crystal, case, functional, Mn–N(ligand ring) bond length (mean) [angstrom], average Mn–O distance to the coordinated water molecules [angstrom], number of solute–H···OH₂ hydrogen bonds to the outer waters, nHB accepted from outer-shell waters
aqueous [Mn(C₃H₄N₂)₂(H₂O)₄]²⁺ ion, "octahedral, sextet, ligand bound by 2 ring N, protonated at ring N ×2; ligand, in any protonation state: imidazole", B3LYP-D4/C-PCM with 12 explicit outer waters, 2.216, 2.251, 7, 2